1. Ce2O2S (space group P-3m1): DFT-PBEsol lattice constant a 3.902 Å, lattice constant c 6.691 Å, density 6.480 g/cm³, mean distance to the nearest neighbour 2.454 Å, shortest distance between two atoms 2.336 Å; vs lab value: a = 4.004, c = 6.872 Å (A-type rare earth oxide), density = 5990 kg/m³
2. AgCuTl2Cl6 (space group I4/mmm), neutral Cl vacancy (site 2 of 2), 30-atom cell: r2SCAN+SOC density of states within about 0.4 eV of the Fermi level 0.294 states/eV per atom
3. SrIr2Ge2 (space group I4/mmm), ruthenium-on-iridium substitution (RuIr), 1 in 10: PET-OMAD-S (machine-learned potential) substitution energy 0.23 eV
4. HfTa2Se6 (space group C2/m), ultrathin sheet, 1 layer: HSE06+D3(BJ) computed band gap 0.00 eV
5. Mg4Ag2Cu (space group R-3m): DFT (r2SCAN) lattice constant a 4.578 Å, lattice constant c 21.98 Å
6. Ca3TaNb3N8 (space group R-3m): PET-MAD-S 1.6 (machine-learned potential) shear modulus (Hill average) 125.1 GPa, Young's modulus (Hill average) 306.6 GPa, elastic constant C11 406.5 GPa, elastic constant C12 106.9 GPa, elastic constant C13 88.28 GPa, elastic constant C33 310.9 GPa
7. LiSrZnF6 (space group P312), neutral fluorine-site vacancy (VF), 27-atom cell, from the pure elements: hybrid DFT (HSE06) (remark: doubtful: it includes the strain energy of another functional's geometry) defect formation energy -0.82 eV
8. TiV3 (space group Fm-3m): DFT-PBEsol density of states within about 0.4 eV of the Fermi level 1.763 states/eV per atom
9. VTa2Si2 (space group P4/mbm): DFT (LDA) density of states within about 0.4 eV of the Fermi level 0.650 states/eV per atom
10. rock-salt magnesium monoxide, gallium-on-magnesium substitution (GaMg), 1 in 16: vdW-DF-C09 (remark: doubtful: the moment doesn't fit the electron count, so bands are partly filled on this k-mesh) net spin moment of the cell 0.593 μB, largest spin moment on one atom 0.206 μB
11. (100)-oriented orthorhombic TlO4Cl surface, 9.3 Å film: DFT (r2SCAN) electron affinity 2.05 eV
12. InGa5P3As3 (space group P3m1), neutral interstitial lithium atom (Li_i), 36-atom cell, from the pure elements: PET-OMAD-S (machine-learned potential) defect formation energy -0.35 eV